## NiAl(110) (clean surface), surface Ni atom (bonded to 6 Al and 4 Ni, and to I of the adsorbate; 0.2 Å below the adsorbate-free surface's top heavy atom; one of 6 alike) beside reacted SiI4 (split into Si (on Al and Ni) and 4 × I (on Al and Ni)), coverage 1.08 × 10¹⁴ cm⁻²
RPBE ΔSCF on r2SCAN+rVV10 geometries results
remark: its lab check passed, but had no case like this; other products may be lower
core-level Ni 2p3/2 binding energy (from the Fermi level, calibrated to one measured line): 852.80 eV
core-level Ni 2p3/2 binding-energy shift (relative to the substrate's own line): -0.07 eV

## bare NiSi(010), in the setting Pnma, whose b is the shortest axis, surface Ni atom (bonded to 4 Si, and to N of the adsorbate; 0.1 Å above the adsorbate-free surface's top heavy atom) beside intact adsorbed N2O, coverage 0.89 per nm²
PBEsol ΔSCF on r2SCAN+rVV10 geometries results
remark: its lab check passed, but had no case like this; the thin slab distorts; the surface is metastable, as it has a lower form; its calibration, in a metal, may not carry over; at best metastable, as a reacted form is lower; a bond of the surface opens
core-level Ni 2p3/2 binding energy (from the Fermi level, calibrated to one measured line): 852.93 eV